Simulation summary

| formula | system | theory | remark | direct multiphonon capture cross-section at 300 K (hole capture at charge 0) [cm²] |
|---|---|---|---|---|
| alpha-quartz SiO2 | pair made of a native O interstitial and a substitutional Zr impurity at the Si site, spin state with total moment 1 μB for defect charge +1 and 0 μB for defect charge 0 | HISS + one-dimensional multiphonon theory with HSE06 coupling | it has rearranged away from the named sites; one vibration describes it poorly; near or past the s-wave limit, so it only shows fast capture; such values missed their lab check badly, and real capture can be far faster | 1.6e-14 |